First-principles data

At the ωB97M-V/SMD//B3LYP-D4 with no outer waters level, the aqueous half-reaction [MoCl2(OH)3(H2O)]⁻ + H⁺ + e⁻ ⇌ [MoCl2(OH)2(H2O)2]⁻ (remark: this method missed its lab check; the method's mean absolute error on like measurements is 0.49 V) shows a standard reduction potential on the SHE scale of -0.28 V.

According to PBE0-D3(BJ)/SMD//B3LYP-D4 with 12 explicit outer waters, the aqueous half-reaction [MoOCl2(OH)(H2O)2] + H⁺ + e⁻ ⇌ [MoOCl2(H2O)3] (remark: the method's mean absolute error on like measurements is 0.19 V) has a standard reduction potential on the SHE scale of -0.07 V.

At the ωB97M-V/C-PCM//B3LYP-D4 with no outer waters level, the aqueous half-reaction [Mn(OH)4(H2O)2]⁻ + H⁺ + e⁻ ⇌ [Mn(OH)3(H2O)]⁻ + 2 H2O (remark: the same calculation in ωB97M-V/SMD missed its lab check; a structure keeps a stray imaginary mode) shows a standard reduction potential on the SHE scale of 0.48 V.

At the PBE0-D3(BJ)/SMD//B3LYP-D4 with no outer waters level, the aqueous half-reaction [Sb(OH)4(H2O)2]⁺ + 2 H⁺ + 2 e⁻ ⇌ [Sb(OH)2(H2O)2]⁺ + 2 H2O (remark: the same calculation in ωB97M-V/SMD missed its lab check; the method's mean absolute error on like measurements is 0.38 V) shows a standard reduction potential on the SHE scale of 0.88 V.

At the LC-ωPBE-D3(BJ)/SMD//B3LYP-D4 with no outer waters and a literature proton hydration energy level, the aqueous half-reaction [Ce(NH3)(H2O)8]⁴⁺ + e⁻ ⇌ [Ce(NH3)(H2O)8]³⁺ (remark: the same calculation in ωB97M-V/SMD missed its lab check; the method's mean absolute error on like measurements is 0.44 V) shows a standard reduction potential on the SHE scale of 3.07 V.

At the r²SCAN-D4/SMD//B3LYP-D4 with no outer waters level, the aqueous half-reaction [CuO(H2O)4]⁺ + H2O + H⁺ + e⁻ ⇌ [Cu(OH)(H2O)5]⁺ (remark: the same calculation in ωB97M-V/SMD missed its lab check; the method's mean absolute error on like measurements is 0.26 V) shows a standard reduction potential on the SHE scale of 2.21 V.

At the PBE0-D3(BJ)/SMD//B3LYP-D4 with 12 explicit outer waters level, the aqueous half-reaction [SnCl(H2O)5]³⁺ + 2 e⁻ ⇌ [SnCl(H2O)3]⁺ + 2 H2O (remark: the method's mean absolute error on like measurements is 0.19 V) shows a standard reduction potential on the SHE scale of 0.41 V.

According to ωB97M-V/SMD//B3LYP-D4 with no outer waters and a literature proton hydration energy, the aqueous half-reaction [CoCl4(H2O)2]⁻ + e⁻ ⇌ [CoCl4]²⁻ + 2 H2O (remark: this method missed its lab check; the method's mean absolute error on like measurements is 0.49 V; a closed shell was kept, though an open one is lower; a structure keeps a stray imaginary mode) has a standard reduction potential on the SHE scale of 2.29 V.

At the r²SCAN-D4/SMD//B3LYP-D4 with 12 explicit outer waters level, the aqueous half-reaction [MoO2Cl(OH)(H2O)2] + e⁻ ⇌ [MoOCl(OH)3(H2O)]⁻ (remark: the method's mean absolute error on like measurements is 0.30 V) shows a standard reduction potential on the SHE scale of -0.31 V.

According to ωB97M-V/C-PCM//B3LYP-D4 with no outer waters and a literature proton hydration energy, the aqueous half-reaction [MoO3(OH)]⁻ + 2 H2O + e⁻ ⇌ [MoO(OH)5]²⁻ (remark: the same calculation in ωB97M-V/SMD missed its lab check) has a standard reduction potential on the SHE scale of -1.54 V.

At the PBE0-D3(BJ)/SMD//B3LYP-D4 with no outer waters and a literature proton hydration energy level, the aqueous half-reaction [Fe(NH3)2(H2O)4]³⁺ + e⁻ ⇌ [Fe(NH3)2(H2O)4]²⁺ (remark: the same calculation in ωB97M-V/SMD missed its lab check; the method's mean absolute error on like measurements is 0.38 V) shows a standard reduction potential on the SHE scale of 1.35 V.

At the ωB97M-V/SMD//B3LYP-D4 with 12 explicit outer waters level, the aqueous half-reaction [Cu(H2O)6]³⁺ + e⁻ ⇌ [Cu(H2O)6]²⁺ (remark: the method's mean absolute error on like measurements is 0.19 V; a species often fell apart among outer waters) shows a standard reduction potential on the SHE scale of 2.74 V.

At the r²SCAN-D4/SMD//B3LYP-D4 with 12 explicit outer waters level, the aqueous half-reaction [Pd(OH)4(H2O)2] + 2 H⁺ + 2 e⁻ ⇌ [Pd(OH)2(H2O)2] + 2 H2O (remark: the method's mean absolute error on like measurements is 0.30 V) shows a standard reduction potential on the SHE scale of 1.08 V.

According to ωB97M-V/C-PCM//B3LYP-D4 with no outer waters, the aqueous half-reaction [RuO2F(OH)(H2O)] + H2O + 2 H⁺ + 2 e⁻ ⇌ [RuF(OH)3(H2O)2] (remark: the same calculation in ωB97M-V/SMD missed its lab check) has a standard reduction potential on the SHE scale of 1.34 V.

At the ωB97M-V/C-PCM//B3LYP-D4 with no outer waters and a literature proton hydration energy level, the aqueous half-reaction [WO(OH)2(H2O)3]⁺ + e⁻ ⇌ [W(OH)4(H2O)2] (remark: the same calculation in ωB97M-V/SMD missed its lab check) shows a standard reduction potential on the SHE scale of -0.51 V.

According to ωB97M-V/SMD//B3LYP-D4 with 12 explicit outer waters, the aqueous half-reaction [FeCl4]⁻ + e⁻ ⇌ [FeCl4]²⁻ (remark: the method's mean absolute error on like measurements is 0.19 V) has a standard reduction potential on the SHE scale of 0.95 V.